DFT-PBEsol predicts that ε-SnCu₃(100) in Pmmn, no. 59 (d_slab = 8.5 Å) has a specific surface energy of 1.08 J/m2.

DFT-r2SCAN gives a neutral Cu vacancy (next to 1 Al and 11 Cu) in Cu3Al in P21/m (32-atom cell) a density of states N(E) averaged over approximately E_F ± 0.4 eV of 0.271 states/eV per atom.

DFT-r2SCAN predicts that Pt₂RuNi₃ in C2/m, no. 12 (remark: doubtful) has a formation energy from the elements of -0.02 eV per atom.

DFT-PBEsol predicts that AlCo(112̄0) in R3̄m, no. 166 (d_slab = 8.0 Å) has a magnetization M of 0.34 μB/atom.